compound; system; method; smallest eigenvalue of the on-site force-constant matrix of W [eV/Å²]; middle eigenvalue of the on-site force-constant matrix of W [eV/Å²]; largest eigenvalue of the on-site force-constant matrix of W [eV/Å²]
tetragonal germanium dioxide; W incorporated on the Ge sublattice (W_Ge), q = +2; hybrid DFT (HSE06); 29.9; 38.8; 53.1